Simulation summary

crystal; symmetry; system; method; remark; result; measured
In3Ga2AlAsN5; P3m1; -; PET-MAD-S 1.6 (machine-learned potential); -; "shear modulus (Hill average) 54.37 GPa; Young's modulus (Hill average) 143.3 GPa; elastic constant C11 204.7 GPa; elastic constant C12 95.11 GPa; elastic constant C13 80.69 GPa; elastic constant C33 265.1 GPa"; -
bct indium metal; -; -; PBEsol; -; calculated band gap 0.00 eV; band gap = 0 eV (a metal, no gap)
dichromium pentafluoride (Cr2F5); C2/c; neutral vacancy on the chromium sublattice (4-fold site), 28-atom supercell; HSEsol; -; "calculated gap between filled and empty levels 2.106 eV; net spin moment of the cell 22 μB; largest spin moment on one atom 3.078 μB"; -
Ga3AlN3As; P3m1; neutral Ga-on-As antisite, 32-atom cell, from the pure elements; WC; doubtful: it includes the strain energy of another functional's geometry; formation energy -0.38 eV; -